Computed values

Calculations on a Tc_Si center in beta-silicon nitride (net spin 2 μB at charge -3 and 3 μB at charge -4, in a metastable form at charge -3) with HSE06 hybrid DFT (remark: one charge is never the lowest (negative U); a lower electronic state was found; an unsure charge correction; one vibration describes it poorly; such barriers missed their lab check, and real ones can be far lower) yield a classical capture barrier from the configuration-coordinate curves (electron capture at charge -3) of 0.48 eV, a Marcus capture barrier (electron capture at charge -3) of 0.11 eV and a Marcus capture barrier (hole capture at charge -4) of 1.16 eV.
With r2SCAN+rVV10, we obtain for a surface Zr atom (bonded to 6 O, and to O of the adsorbate; 1.6 Å below the adsorbate-free surface's top heavy atom) beside intact adsorbed CO2 on hydroxylated monoclinic ZrO₂(1̄11) surface (4.5 bridging OH/nm²) (coverage 0.75 per nm²) (remark: a bond of the surface opens) a shortest bond length Zr-O of 2.02 Å, a longest bond length Zr-O of 2.33 Å and a bond length Zr-O (to the adsorbate) of 2.41 Å.
Calculations on an ordered substitutional alloy with Ru occupying 1/16 of the Cu sites in Cu (copper) (Fm3̄m, #225) (neutral Cu15Ru cell of symmetry Im-3m, in tension along [110], other stresses relaxed) with r2SCAN meta-GGA (remark: run without spin, though a magnetic state lies lower at the highest stress) yield a distance between the Cu-Cu neighbours that the load stretches most (at 0% tensile strain) of 2.521 Å, a distance between the Cu-Cu neighbours that the load stretches most (at 1% tensile strain) of 2.551 Å, a distance between the Cu-Cu neighbours that the load stretches most (at 2.5% tensile strain) of 2.598 Å, a distance between the Cu-Cu neighbours that the load stretches most (at 5% tensile strain) of 2.677 Å, a distance between the Cu-Cu neighbours that the load stretches most (at 6.2% tensile strain) of 2.716 Å and a distance between the Cu-Cu neighbours that the load stretches most (at 6.8% tensile strain) of 2.735 Å.
Calculations on an individual Hf atom on the (0001) surface of Zn with RPBE (remark: the same calculation in r2SCAN+rVV10 missed its lab check on barriers) yield a hopping diffusion barrier in the easiest direction of 0.880 eV.
Calculations on an adsorbed Ir monomer at a type-B step (triangular microfacet) on Re(0001) with transition-state theory on r2SCAN+rVV10 (remark: this method missed its lab check on barriers) yield a rate per path of hopping along the step's foot (25 °C) of 0.041 s⁻¹, a rate per path of hopping along the step's foot (100 °C) of 21 s⁻¹, a rate per path of hopping along the step's foot (250 °C) of 26000 s⁻¹ and a rate per path of hopping along the step's foot (400 °C) of 1.3e+06 s⁻¹.
Calculations on a Rh_Ti center in tetragonal STO (net spin 1 μB at charge 0 and 0 μB at charge -1) with HISS (remark: depends on the cell's size; may include a distortion of the host itself; such values missed their lab check) yield a vertical emission energy if radiative (electron capture at charge 0) of 1.54 eV, a vertical photoionization energy (electron release from charge -1) of 3.42 eV, a vertical emission energy if radiative (hole capture at charge -1) of 0.64 eV and a vertical photoionization energy (hole release from charge 0) of 2.52 eV.
Calculations on a nearest-neighbor Mg_Al–Hf_Al pair in sapphire (aluminum oxide) (in its lowest form at each charge) with HSEsol (remark: the supercell may bias an open shell's anisotropy; not checked against measurements) yield a lowest principal value of the elastic dipole (positive if it expands the crystal) (charge -1, Fermi level at the valence band top) of 12.6 eV, a middle principal value of the elastic dipole (positive if it expands the crystal) (charge -1, Fermi level at the valence band top) of 33.2 eV and a highest principal value of the elastic dipole (positive if it expands the crystal) (charge -1, Fermi level at the valence band top) of 33.2 eV.
With r2SCAN meta-GGA, we obtain for an O atom (bonded to 1 Ga and 3 Zn; 3.63 Å from the defect) at an O vacancy (charge 0; the missing O was bonded to 4 Zn; nearest metals Zn at 1.6 Å, Zn at 1.8 Å, Zn at 1.9 Å, Zn at 2.6 Å and Ga at 3.5 Å) in amorphous 1:3:6 indium-gallium-zinc oxide (remark: such values missed their lab check; a learned potential made the glass) a quadrupole coupling C_Q of ¹⁷O of 1.44 MHz and a field-gradient asymmetry η of 0.34.